Computed values

Task: estimate the HSE06 result for PtZn2Ge [#194].
Answer: calculated E_gap 0.00 eV